Computed values

Within r2SCAN, Ba2Zn3In (Fmmm) is found to have a 5p-projected electron count per Ba site in the occupied bands of 6.0, an occupied Ba 5p band centre relative to EF of -13.94 eV, a 3d-projected electron count per Zn site in the occupied bands of 10, an occupied Zn 3d band centre relative to EF of -7.34 eV, a 5s-projected electron count per In site in the occupied bands of 1.7 and an occupied In 5s band centre relative to EF of -5.18 eV.
TaAsO4 (C2/m) was studied in r2SCAN+rVV10, where its 5d-projected electron count per Ta site in the occupied bands equals 2.3, its barycentre of the filled part of the Ta 5d band referenced to the valence band edge Ev equals -4.14 eV, its 4s-projected electron count per As site in the occupied bands equals 1.4, its barycentre of the filled part of the As 4s band referenced to the valence band edge Ev equals -6.51 eV, its 4p-projected electron count per As site in the occupied bands equals 1.7 and its barycentre of the filled part of the As 4p band referenced to the valence band edge Ev equals -3.57 eV.
K2Na2W3MoO12 (Amm2) was studied in r2SCAN+U, where its 2p-projected electron count per O site in the occupied bands equals 4.9 and its occupied O 2p band centre relative to EF equals -5.17 eV.
Within r2SCAN+rVV10, KAuPTe3 (C2/m) is found to have a 3p-projected electron count per K site in the occupied bands of 6.0, a barycentre of the filled part of the K 3p band referenced to the valence band edge Ev of -14.27 eV, a 5d-projected electron count per Au site in the occupied bands of 9.7, a barycentre of the filled part of the Au 5d band referenced to the valence band edge Ev of -3.57 eV, a 3p-projected electron count per P site in the occupied bands of 3.3 and a barycentre of the filled part of the P 3p band referenced to the valence band edge Ev of -5.59 eV.
C12H24CdCl6N4O2 (P-1) was studied in r2SCAN+rVV10, where its 2p-projected electron count per N site in the occupied bands equals 3.6, its barycentre of the filled part of the N 2p band referenced to the valence band edge Ev equals -7.00 eV, its 1s-projected electron count per H site in the occupied bands equals 0.5, its barycentre of the filled part of the H 1s band referenced to the valence band edge Ev equals -6.26 eV, its 4d-projected electron count per Cd site in the occupied bands equals 10 and its barycentre of the filled part of the Cd 4d band referenced to the valence band edge Ev equals -6.22 eV.
YScSbTe (R3m) was studied in r2SCAN+rVV10, where its 4d-projected electron count per Y site in the occupied bands equals 2.2, its occupied Y 4d band centre relative to EF equals -2.67 eV, its 3d-projected electron count per Sc site in the occupied bands equals 1.8, its occupied Sc 3d band centre relative to EF equals -2.63 eV, its 5s-projected electron count per Sb site in the occupied bands equals 1.5 and its occupied Sb 5s band centre relative to EF equals -9.75 eV.
La3Fe2Si2N3 (I4/mmm) was studied in r2SCAN, where its 5d-projected electron count per La site in the occupied bands equals 1.6, its occupied La 5d band centre relative to EF equals -2.84 eV, its 4f-projected electron count per La site in the occupied bands equals 0.2, its occupied La 4f band centre relative to EF equals -2.28 eV, its 3d-projected electron count per Fe site in the occupied bands equals 6.8 and its occupied Fe 3d band centre relative to EF equals -2.51 eV.
Sc2AuSi2 (C2/m) was studied in r2SCAN, where its 3d-projected electron count per Sc site in the occupied bands equals 1.9, its occupied Sc 3d band centre relative to EF equals -1.96 eV, its 5d-projected electron count per Au site in the occupied bands equals 9.5, its occupied Au 5d band centre relative to EF equals -6.04 eV, its 3p-projected electron count per Si site in the occupied bands equals 3.2 and its occupied Si 3p band centre relative to EF equals -3.54 eV.
Rh4Ge3P (Pm) was studied in r2SCAN, where its 3p-projected electron count per P site in the occupied bands equals 3.3 and its occupied P 3p band centre relative to EF equals -4.74 eV.
Within r2SCAN+U, Ni5(SeO3)4Br2 (P-1) is found to have a 3d-projected electron count per Ni site in the occupied bands of 8.2, a barycentre of the filled part of the Ni 3d band referenced to the valence band edge Ev of -2.77 eV, a 4p-projected electron count per Se site in the occupied bands of 2.1, a barycentre of the filled part of the Se 4p band referenced to the valence band edge Ev of -5.06 eV, a 4p-projected electron count per Br site in the occupied bands of 5.6 and a barycentre of the filled part of the Br 4p band referenced to the valence band edge Ev of -1.11 eV.
AgCoSe2 (R3m) was studied in r2SCAN, where its 4d-projected electron count per Ag site in the occupied bands equals 9.8, its barycentre of the filled part of the Ag 4d band referenced to the valence band edge Ev equals -4.19 eV, its 3d-projected electron count per Co site in the occupied bands equals 7.7, its barycentre of the filled part of the Co 3d band referenced to the valence band edge Ev equals -1.80 eV, its 4p-projected electron count per Se site in the occupied bands equals 4.6 and its barycentre of the filled part of the Se 4p band referenced to the valence band edge Ev equals -3.75 eV.
Within r2SCAN, FeNiIrZn (I-4m2) is found to have a 3d-projected electron count per Fe site in the occupied bands of 6.5, an occupied Fe 3d band centre relative to EF of -3.66 eV, a 3d-projected electron count per Ni site in the occupied bands of 8.9, an occupied Ni 3d band centre relative to EF of -2.09 eV, a 5d-projected electron count per Ir site in the occupied bands of 8.4 and an occupied Ir 5d band centre relative to EF of -3.06 eV.